First-principles data

## tetragonal Nb₂SiC in #123, ε_biax = -2% in the (001) plane
DFT (PBE) results
(001) out-of-plane strain: 0.740 %

## TaNbCN in P4/mmm, +1.2% biaxial strain in the (001) plane
r2SCAN meta-GGA results
(001) out-of-plane strain: -0.424 %

## θ-Al2Cu in I4/mcm, +2% biaxial strain in the (001) plane
DFT (PBEsol) results
(001) out-of-plane strain: -1.269 %

## stannite-type copper manganese tin sulfide, ε_biax = +0.75% in the (001) plane
DFT (PBEsol) results
(001) out-of-plane strain: -0.996 %